- Ru6IrAg (P4/mmm), neutral O interstitial, 32-atom cell, from the pure elements: hybrid DFT (HSE06) (remark: doubtful: it includes the strain energy of another functional's geometry) energy of formation -0.2 eV
- PdAuO₂ (P6₃/mmc, #194), neutral Pd_Au center, 32-atom cell, from the pure elements: MACE-MPA-0 (machine-learned potential) energy of formation 0.0 eV